Calculated properties

Within DFT-PBEsol, TaPd6Sb [P4/mmm] is found to have an incompressibility of 198 GPa.
TaRhAuMn [I-4m2] was studied in DFT-HSE06, where its net magnetic moment μ equals 0.00 μ_B/atom.
Within DFT (LDA), ordered HgTe0.5S0.5 [P-4m2] (remark: doubtful: it includes the strain energy of another functional's geometry) is found to have an E_mix (ref. HgTe and HgS, both F-43m) of 31.10 meV per atom.
In2PbBr2I2 [C2/m] (+0.8% biaxial strain in the (100) plane) was studied in DFT-HSE06, where its calculated E_g equals 2.08 eV.
Within rVV10, Pb3Sb2S4Te2 [R-3m] (remark: doubtful: the gap is so narrow that the bands may be inverted) is found to have a hole conductivity effective mass (directional harmonic mean) of 0.105 m_e.
Within DFT-PBEsol, ordered Sc0.5Al0.5N [R3m] (+2% uniaxial strain along [0001]) is found to have an energy difference ΔE with respect to the unstrained lattice of 4.275 meV per atom and a uniaxial stress (tension positive) of 5.702 GPa.
Within DFT-r2SCAN, CsNaAsH [P3m1] is found to have a hole conductivity effective mass (directional harmonic mean) of 1.323 m_e.
TiZn2Ge [P4/mmm] (on the lattice of HfZn2Ge) was studied in DFT-PBEsol, where its DOS within ~0.2 eV of E_F equals 0.403 states/eV per atom, its mean carrier speed at the Fermi energy equals 5.468 10⁵ m/s, its Drude plasma energy ħω_p averaged over directions equals 5.092 eV, its intraband plasma energy for polarisation parallel to the basal plane equals 5.215 eV, its c-axis unscreened plasma energy equals 4.835 eV and its mean ρ_0 × λ over crystal directions equals 13.73 10⁻¹⁶ Ω m².